At the v2-sregTM level, Ca2Pd6Sb (C2/m) shows a density of states within about 0.2 eV of the Fermi level of 0.477 states/eV per atom.

According to LDA, rhombohedral RhCoPt2(11-20) surface (R-3m) (8.1 Å slab) has a density of states within about 0.2 eV of the Fermi level of 1.612 states/eV per atom, a spin polarisation near the Fermi level of -14.27 % and a largest spin moment on one atom of 1.991 μB.

At the WC level, orthorhombic TiW2AgAl5(010) surface (Fmm2) (20.2 Å slab) shows a density of states within about 0.2 eV of the Fermi level of 0.708 states/eV per atom.

According to rev-vdW-DF2, a (110)-oriented film of CaNbRh2 (thickness ≈ 9 Å, indices referred to the ordered cell) has a density of states within about 0.2 eV of the Fermi level of 0.833 states/eV per atom.

According to HSE12s, tetragonal ScHf4Rh5 (P4/mmm) has a density of states within about 0.2 eV of the Fermi level of 0.673 states/eV per atom.

At the r²SCAN-L level, monoclinic Hf2TaSe6 (C2/m) shows a density of states within about 0.2 eV of the Fermi level of 0.330 states/eV per atom.

According to rev-vdW-DF2, tetragonal Ti2Nb2CN3 (P4mm) has a density of states within about 0.2 eV of the Fermi level of 0.419 states/eV per atom.

According to LDA, a (100)-oriented film of WCo2Ni (~9 Å thick ({110} of the parent tetragonal lattice), outermost Co replaced by Pt) has a density of states within about 0.2 eV of the Fermi level of 1.131 states/eV per atom.

At the r²SCAN+rVV10 level, tetragonal Y4RuNi3 (P4/mmm) shows a density of states within about 0.2 eV of the Fermi level of 0.525 states/eV per atom.

At the HISS level, hexagonal FeCoSi(10-10) surface (P-62m) (10.1 Å slab) (remark: doubtful: the run may have ended in a false, metastable or unconverged electronic or spin state) shows a density of states within about 0.2 eV of the Fermi level of 0.133 states/eV per atom, a spin polarisation near the Fermi level of 94.72 % and a largest spin moment on one atom of 3.112 μB.

At the GGA-PBEsol level, tetragonal Sr2MgAg (P4/mmm) shows a density of states within about 0.2 eV of the Fermi level of 0.868 states/eV per atom, a shear modulus (Hill average) of 13.94 GPa, a Young's modulus (Hill average) of 35.40 GPa, an elastic constant C11 of 43.59 GPa, an elastic constant C12 of 15.99 GPa and an elastic constant C13 of 20.36 GPa.

According to rVV10+SOC, monoclinic NpSe3 (P21/m) has a density of states within about 0.2 eV of the Fermi level of 0.709 states/eV per atom, a largest spin moment on one atom of 2.965 μB and a largest orbital moment on one atom, in size of 2.800 μB.

At the r²SCAN+SOC level, tetragonal Zr2Rh2Au(100) surface (P4/mbm) (11.0 Å slab) (remark: doubtful: the cells may differ in a second way, such as a distortion that only some of them made, so their differences needn't come from the stated change) shows a density of states within about 0.2 eV of the Fermi level of 0.527 states/eV per atom.

According to GGA-PBEsol, Fe2Co3 (R-3m) (remark: not the ground state) has a density of states within about 0.2 eV of the Fermi level of 1.322 states/eV per atom, a spin polarisation near the Fermi level of -10.80 % and a largest spin moment on one atom of 1.887 μB.

At the SOGGA level, orthorhombic LuNi(010) surface (Pnma) (4.0 Å slab) shows a density of states within about 0.2 eV of the Fermi level of 0.509 states/eV per atom.

According to HISS, tetragonal FePt4Pd(110) surface (P4/mmm) (3.9 Å slab) has a density of states within about 0.2 eV of the Fermi level of 0.372 states/eV per atom, a spin polarisation near the Fermi level of 6.58 % and a largest spin moment on one atom of 3.531 μB.

At the HISS level, tetragonal Pt3Ag2 (I4/mmm) shows a density of states within about 0.2 eV of the Fermi level of 0.701 states/eV per atom.

According to optB88-vdW, tetragonal PtCu4(001) surface (I4/m) (3.7 Å slab) has a density of states within about 0.2 eV of the Fermi level of 0.317 states/eV per atom.

According to r²SCAN, the (110) surface of Sc4ZrZn (P4/mmm) (9.1 Å film) has a density of states within about 0.2 eV of the Fermi level of 1.365 states/eV per atom.

At the HSE06 level, the (001) surface of HfTaSi (I4/mmm) (7.2 Å film) shows a density of states within about 0.2 eV of the Fermi level of 0.445 states/eV per atom.

According to HSE06, hexagonal Y3RhIn2Al3(10-10) surface (P-62m) (18.5 Å slab) (remark: doubtful) has a density of states within about 0.2 eV of the Fermi level of 0.487 states/eV per atom.

According to optPBE-vdW, the (11-20) surface of BaPtZn (P63/mmc) (8.8 Å film) has a density of states within about 0.2 eV of the Fermi level of 0.430 states/eV per atom.

According to optB86b-vdW, YRuSi (P4/nmm) has a density of states within about 0.2 eV of the Fermi level of 0.653 states/eV per atom.

At the r²SCAN level, monoclinic WTi2VC4 (C2/m) shows a density of states within about 0.2 eV of the Fermi level of 0.381 states/eV per atom.